| formula | symmetry | case | theory | remark | result | experiment |
|---|---|---|---|---|---|---|
| Ba2Cu2Cr2Te5S | Pm | - | DFT (r2SCAN) | - | magnetic moment 0.50 μB per atom | - |
| ScSe2 | - | (001) surface slab, ca. 10 Å thick, outermost selenium exchanged for tellurium | HSEsol | - | calculated band gap 1.05 eV | - |
| Li2BaSiSTe2Se | Cm | - | PET-OMat-S (machine-learned potential) | - | formation energy -1.08 eV per atom | - |
| SrLa2Ag | P4mm | neutral La_{Sr}, 32-atom supercell, elemental reference states | hybrid DFT (HSE06) | doubtful: it includes the strain energy of another functional's geometry | formation energy -0.09 eV | - |
| LuMoO4Cl | P-1 | (001) face, 13.0 Å thick film | hybrid DFT (HSE06) | - | mean distance to the nearest neighbour 1.927 Å; distance between the film's outermost nuclei 14.95 Å; shortest distance between two atoms 1.737 Å | - |
| SnPtS3Te | P3m1 | P_{S} (site 2 of 3), 1 of 12 replaced | revTPSS | doubtful: it includes the strain energy of another functional's geometry | substitution energy 0.51 eV | - |
| InAl4PAs4 | Cm | - | PET-OMAD-S+D3(BJ) (machine-learned potential) | - | formation energy -0.33 eV per atom | - |
| In2Al5P2As5 | Cm | neutral V_{Al} (site 1 of 5), 42-atom supercell, elemental reference states | r2SCAN+SOC | - | formation energy 4.66 eV | - |
| anorpiment (As2S3) | P-1 | Sb_{As} (site 1 of 4), 1 of 16 replaced | PBEsol+D3(BJ) | doubtful: it includes the strain energy of another functional's geometry | substitution energy -0.23 eV | - |
| HfTa2MoC4 | C2/m | - | DFT (r2SCAN) | - | calculated band gap 0.00 eV | - |
| K3FeO2 | P41212 | N substituting for O, 1 in 8 | DFT (r2SCAN) | - | net spin moment of the cell 13 μB; largest spin moment on one atom 2.872 μB | - |
| α″-Fe8N | - | (101) face, 8.3 Å thick film | DFT (r2SCAN) | - | work function 4.69 eV | - |
| Mg3Y2Cu | R-3m | neutral Mg_{Cu}, 24-atom supercell, elemental reference states | DFT (LDA) | doubtful: it includes the strain energy of another functional's geometry | formation energy -0.47 eV | - |
| GaPbIO6 | P312 | (11-20) face, 5.2 Å thick film | HSEsol | - | calculated band gap 3.84 eV | - |
| Tl2ZrBr6 | R-3 | Hf_{Zr}, 1 of 4 replaced | hybrid DFT (HSE06) | - | calculated widest gap near the Fermi level 3.608 eV; calculated gap between filled and empty levels 3.608 eV | - |
| L12 TiAl3 | Pm-3m | (111) face, 11.4 Å thick film | LDA (VWN) | - | calculated band gap 0.00 eV | bulk TiAl3 (phase not stated): band gap 0 eV (metallic, no gap) |
| In6GaPAs6 | Cm | - | hybrid DFT (HSE06) | - | calculated widest gap near the Fermi level 0.340 eV; calculated gap between filled and empty levels 0.340 eV | - |
| wurtzite AlN | P63mc | Pd_{Al}, 1 of 36 replaced | hybrid DFT (HSE06) | - | calculated widest gap near the Fermi level 2.402 eV; calculated gap between filled and empty levels 1.902 eV; net spin moment of the cell 3 μB; largest spin moment on one atom 1.234 μB | undoped AlN (P63mc): band gap 6.02 eV (298 K, direct) |
| BaReF6 | R-3m | (11-20) face, 7.5 Å thick film | HISS | - | largest spin moment on one atom 1.800 μB | - |
| Nb5Ru | Cmmm | - | DFT-PBEsol | - | density of states within about 0.4 eV of the Fermi level 0.814 states/eV per atom | - |
| IrPdZnSn | I-4m2 | (100) surface, 10.3 Å film | r2SCAN+SOC | - | density of states within about 0.2 eV of the Fermi level 0.390 states/eV per atom | - |
| CuNiIrS4 | Imma | Rh_{Ir}, 1 of 4 replaced | DFT (r2SCAN) | - | substitution energy -0.26 eV | - |
| Ba2BiI | R-3m | - | r2SCAN-L | - | electron effective mass 0.42 electron masses | - |
| Mg2ScZn | I4/mmm | - | DFT (LDA) | doubtful: it includes the strain energy of another functional's geometry | formation energy -0.19 eV per atom | - |